DFT results

interstitial O atom in the vicinity of the a-ZrO₂/a-Al₂O₃ interface, 0.2 Å into the amorphous Al2O3 from interface 2, bonded to 1 Al + 1 O + 2 Zr at charge 0, bonded to 1 Al + 2 Zr at charge -2; r2SCAN (remark: one site in one model; a metastable level in HSE06; not converged with the cell's size; the same calculation in HSE06 missed its lab check); E(-1/-2) − EV, with EV of amorphous ZrO₂: 1.15 eV